Relaxed structures from a DFT study of interstitial O in amorphous In-Ga oxide (In:Ga = 2:1)

They can include metastable forms and reference structures, such as a clean host or a free molecule. Learned potentials proposed many of the starting structures, and made any amorphous part.

A periodic cell (Ga24In48O109, charge -2), relaxed in HSE06:
181
Lattice="13.2038 0 0 0 13.2038 0 0 0 13.2038" pbc="T T T"
In 4.043 5.564 0.032
O 11.028 3.056 0.137
O 0.064 5.767 0.146
O 8.203 7.552 0.099
In 2.381 1.341 0.212
In 7.042 9.207 0.207
In 7.598 5.481 0.281
O 8.865 0.64 0.436
In 5.47 2.426 0.384
O 10.056 5.655 0.527
O 2.711 10.376 0.633
Ga 4.429 11.114 0.644
O 5.673 4.426 0.754
In 10.146 7.692 0.778
In 12.448 10.14 0.87
O 8.342 3.619 1.003
In 10.39 12.546 1.039
Ga 12.495 1.787 1.052
O 12.041 8.19 1.228
Ga 2.834 8.67 1.241
Ga 1.727 12.016 1.185
O 3.413 12.809 1.309
O 6.262 0.861 1.536
O 3.674 2.361 1.629
O 1.052 0.63 1.862
O 6.617 6.507 1.963
In 13.166 6.627 1.996
In 10.144 4.133 2.057
O 3.623 5.218 2.133
O 7.293 9.325 2.314
O 11.042 10.894 2.302
O 0.569 11.061 2.274
O 1.405 8.199 2.381
O 5.161 11.156 2.376
O 11.534 0.494 2.456
In 8.055 1.038 2.593
O 12.028 2.928 2.56
O 4.05 8.377 2.609
O 8.754 12.33 2.563
Ga 5.552 5.22 2.729
Ga 3.032 3.573 2.847
O 9.587 8.186 2.812
In 4.756 13.149 2.84
O 11.585 5.527 2.891
In 9.094 10.338 2.923
Ga 7.863 7.428 2.985
O 9.413 2.395 3.359
O 1.185 5.641 3.408
O 8.784 5.728 3.436
O 1.509 2.825 3.526
Ga 1.707 0.989 3.569
O 6.628 3.992 3.613
In 2.927 6.853 3.572
In 12.348 12.117 3.594
In 5.506 9.551 3.671
Ga 11.063 1.68 3.842
In 13.08 4.089 4.05
In 0.882 9.402 4.043
O 6.245 0.646 4.234
O 4.748 6.064 4.25
O 3.257 0.234 4.254
O 3.967 3.392 4.433
In 10.579 6.537 4.461
O 7.001 8.044 4.568
O 0.663 0.054 4.77
Ga 8.008 4.644 4.83
O 12.276 7.965 4.777
In 5.81 2.571 4.89
O 9.672 10.412 4.93
O 12.591 10.53 4.866
O 11.153 0.059 5.01
O 2.451 10.401 4.983
O 6.65 10.935 5.015
O 1.948 7.824 5.202
O 11.984 2.579 5.258
O 12.133 5.338 5.505
Ga 11.224 9.358 5.502
Ga 5.636 6.946 5.59
O 4.752 8.606 5.603
Ga 6.808 12.665 5.615
O 9.559 5.072 5.77
O 8.408 0.338 5.899
O 7.593 3.039 5.878
In 7.939 9.467 5.885
In 0.428 6.643 6.016
O 9.761 7.967 5.965
In 2.379 12.24 5.997
O 1.418 4.618 6.128
O 7.054 5.79 6.116
In 3.41 4.23 6.251
Ga 3.114 9.134 6.312
In 9.965 12.171 6.325
In 12.642 0.779 6.423
In 11.061 3.969 6.768
O 4.971 2.872 6.879
O 4.61 5.818 6.948
Ga 8.383 1.853 7.119
O 11.206 10.233 7.158
O 5.961 13.109 7.238
O 3.067 0.588 7.312
O 8.474 11.058 7.301
In 8.819 6.585 7.356
O 3.287 10.716 7.367
O 0.728 12.386 7.419
O 10.139 2.277 7.535
O 0.619 1.963 7.641
Ga 4.705 1.187 7.713
O 7.691 8.471 7.737
Ga 0.971 3.754 7.795
In 6.219 4.52 7.776
O 2.678 8.035 7.811
O 11.285 12.961 7.844
O 13.182 7.205 7.936
O 12.563 4.385 8.222
O 10.091 5.157 8.304
O 7.501 3.078 8.543
O 2.651 4.241 8.463
In 9.682 9.599 8.458
In 12.535 11.259 8.53
O 8.356 0.592 8.646
In 3.754 6.441 8.76
In 7.227 11.961 8.789
In 1.583 0.506 8.894
O 7.467 5.817 8.881
Ga 1.226 8.063 9.032
O 5.718 10.467 9.05
O 10.123 7.686 9.105
Ga 3.882 10.732 9.066
In 11.809 6.075 9.207
In 10.392 1.124 9.304
Ga 6.778 8.91 9.348
O 4.893 1.735 9.498
O 0.578 9.737 9.492
O 5.266 7.726 9.646
O 5.032 4.897 9.661
In 8.852 4.458 9.836
O 3.131 12.368 9.846
O 8.241 10.328 9.87
O 11.088 10.369 9.883
In 7.162 1.736 10.074
O 2.405 7.086 10.247
O 1.827 2.087 10.293
In 3.552 3.374 10.286
O 0.132 12.385 10.255
O 12.136 1.614 10.503
Ga 6.375 6.217 10.534
O 9.227 2.545 10.612
O 12.975 7.187 10.582
O 3.221 9.883 10.578
O 6.603 12.955 10.557
O 7.598 7.811 10.679
Ga 9.389 7.41 10.833
O 10.31 5.735 10.927
O 10.253 12.89 10.86
In 4.532 0.143 11.007
O 13.038 4.444 10.993
In 12.238 9.051 11.016
Ga 0.281 2.669 11.172
In 1.593 11.084 11.197
O 7.53 4.99 11.447
In 9.611 10.903 11.385
Ga 12.028 13.159 11.416
In 4.098 8.266 11.5
In 1.237 5.995 11.662
O 2.844 4.611 11.861
O 10.347 8.561 11.925
O 4.005 1.867 12.108
O 5.363 6.67 12.092
O 6.948 1.855 12.166
O 0.378 9.822 12.357
In 11.572 4.897 12.472
O 5.196 12.262 12.644
O 1.642 12.626 12.621
In 9.097 2.454 12.676
O 11.073 11.119 12.823
In 7.151 12.89 12.796
O 8.068 10.982 12.861
O 0.634 2.423 13.007
O 5.087 9.477 13.017
O 2.842 7.381 13.099
O 11.972 0.352 13.181

A periodic cell (Ga24In48O108), relaxed in r2SCAN:
180
Lattice="13.2038 0 0 0 13.2038 0 0 0 13.2038" pbc="T T T"
O 12.067 0.361 0.046
O 11.011 3.028 0.016
In 4.078 5.531 0.031
O 8.355 7.452 0.004
In 7.204 9.094 0.129
In 2.391 1.482 0.18
O 0.113 5.675 0.17
In 7.661 5.435 0.288
In 5.471 2.466 0.402
O 8.865 0.641 0.512
O 10.101 5.61 0.613
Ga 4.674 10.867 0.576
O 2.888 10.358 0.708
O 5.76 4.444 0.757
In 10.249 7.654 0.853
In 12.44 10.153 0.894
Ga 12.278 1.981 0.961
O 8.36 3.567 1.079
In 10.441 12.594 1.117
O 12.16 8.169 1.246
Ga 1.874 11.845 1.19
Ga 2.853 8.601 1.281
O 3.585 2.619 1.495
O 6.2 0.886 1.584
In 0.064 6.541 1.998
O 6.706 6.516 1.959
O 2.612 0.116 2.063
O 3.757 5.33 2.108
In 10.085 4.193 2.206
O 0.606 11.086 2.249
O 7.303 9.337 2.27
O 11.065 10.906 2.335
O 5.065 11.185 2.36
O 11.758 0.542 2.494
O 11.922 3.025 2.539
O 1.473 8.085 2.46
O 4.123 8.386 2.608
In 8.028 1.082 2.676
Ga 5.626 5.203 2.702
O 8.838 12.392 2.67
Ga 2.811 3.751 2.794
O 9.617 8.192 2.836
O 11.682 5.6 2.947
In 9.087 10.364 2.949
In 4.767 13.146 2.877
Ga 7.914 7.413 3.018
O 1.45 5.249 3.209
O 1.422 2.554 3.31
O 9.438 2.382 3.468
O 8.841 5.68 3.458
O 6.661 3.942 3.608
In 3.051 6.807 3.595
In 12.423 12.085 3.642
In 5.548 9.549 3.688
Ga 2.039 0.907 3.756
Ga 11.099 1.652 3.876
In 13.134 4.001 4.085
O 6.34 0.655 4.215
In 0.874 9.268 4.151
O 3.838 3.374 4.346
O 4.858 6.009 4.277
In 10.636 6.517 4.532
O 3.572 0.254 4.579
O 7.048 8.049 4.575
O 0.83 13.166 4.769
In 5.722 2.556 4.856
Ga 8.03 4.581 4.866
O 12.357 7.945 4.872
O 12.625 10.503 4.911
O 11.22 0.021 5.029
O 2.466 10.297 5.038
O 9.702 10.393 4.956
O 6.683 10.939 4.978
O 1.99 7.652 5.211
O 12.059 2.527 5.274
O 12.182 5.297 5.521
Ga 5.7 6.926 5.62
O 4.787 8.568 5.623
Ga 11.246 9.337 5.554
Ga 6.835 12.667 5.625
O 9.596 5.006 5.788
O 8.439 0.332 5.927
O 7.516 3.03 5.924
In 7.963 9.466 5.916
O 9.815 7.936 5.999
O 1.405 4.527 6.098
O 7.121 5.789 6.131
In 2.449 12.142 6.114
In 3.42 4.229 6.211
In 0.448 6.585 6.166
In 12.709 0.723 6.44
Ga 3.151 9.053 6.354
In 9.989 12.158 6.359
In 11.098 3.932 6.807
O 4.925 2.833 6.854
O 4.644 5.786 6.942
Ga 8.363 1.84 7.143
O 11.218 10.224 7.199
O 5.961 13.072 7.242
O 8.479 11.042 7.328
O 3.046 0.545 7.413
In 8.845 6.569 7.402
O 3.316 10.636 7.425
O 10.132 2.249 7.543
O 0.742 12.349 7.462
Ga 4.702 1.152 7.712
O 0.598 1.941 7.714
In 6.25 4.47 7.748
Ga 0.992 3.722 7.821
O 2.643 7.957 7.81
O 7.712 8.448 7.762
O 11.309 12.951 7.886
O 13.139 7.263 8.017
O 12.612 4.437 8.223
O 10.122 5.134 8.34
O 2.661 4.241 8.476
In 9.698 9.584 8.513
O 7.507 3.039 8.564
In 12.543 11.245 8.579
O 8.333 0.555 8.69
In 3.751 6.362 8.757
In 7.228 11.934 8.831
O 7.473 5.789 8.901
In 1.56 0.495 8.971
Ga 1.238 8.064 9.092
O 5.737 10.433 9.079
Ga 3.911 10.695 9.12
O 10.116 7.673 9.194
In 10.39 1.113 9.328
In 11.802 6.085 9.281
Ga 6.783 8.87 9.367
O 4.912 1.681 9.508
O 5.273 7.672 9.614
O 0.631 9.754 9.56
O 5.056 4.842 9.67
In 8.865 4.429 9.856
O 8.252 10.314 9.921
O 11.116 10.379 9.936
O 3.112 12.321 9.902
In 7.138 1.694 10.102
In 3.585 3.343 10.298
O 2.436 7.067 10.267
O 0.154 12.394 10.349
O 1.836 2.059 10.396
O 12.134 1.589 10.546
Ga 6.391 6.159 10.53
O 9.218 2.51 10.623
O 3.273 9.87 10.649
O 13 7.199 10.661
O 7.582 7.811 10.732
O 6.56 12.875 10.67
O 10.216 12.914 10.92
O 13.034 4.44 10.988
O 10.3 5.744 10.992
Ga 9.383 7.427 10.952
In 4.506 0.111 11.061
In 12.287 9.081 11.091
Ga 0.258 2.668 11.191
In 1.643 11.107 11.21
In 9.619 10.918 11.429
O 7.538 4.92 11.462
In 4.111 8.18 11.452
Ga 11.992 13.132 11.48
In 1.264 5.972 11.679
O 2.85 4.57 11.882
O 10.39 8.611 12.003
O 4.042 1.88 12.098
O 5.395 6.631 12.09
O 6.945 1.828 12.205
O 0.473 9.871 12.435
In 11.575 4.91 12.487
In 9.049 2.439 12.687
O 1.923 12.662 12.744
O 11.142 11.205 12.817
O 5.26 9.403 12.879
O 8.071 10.991 12.922
O 5.029 12.432 12.932
In 7.126 12.892 12.867
O 0.595 2.441 13.09
O 2.851 7.384 13.099
